First-principles data

HSE06 on r2SCAN geometries run on a-InZnO (In:Zn = 2:1), O atom (bonded to 3 In and 1 Zn; to 2 In and 1 Zn without the defect; 3.60 Å from the defect) at interstitial H (charge -1; as a hydroxyl; nearest metals Zn at 2.3 Å, In at 2.5 Å, In at 2.7 Å, In at 2.8 Å and In at 2.9 Å) (remark: such values missed their lab check; a learned potential made the glass; it may ionize in a larger cell; metals trap two of the electrons, and in HSE06 such forms are almost never as stable as charge +1) finished: ¹⁷O NMR quadrupolar coupling parameter C_Q = -3.23 MHz
LAK on r2SCAN geometries run on amorphous In-Ga oxide (In:Ga = 1:1), O atom (bonded to 3 In and 1 Ga at 1.99 to 2.26 Å) (the lower in coupling of 2 such), defect-free, quenched sample 6 (remark: such values missed their lab check; a learned potential made the glass) finished: ¹⁷O NMR quadrupolar coupling parameter C_Q = -1.78 MHz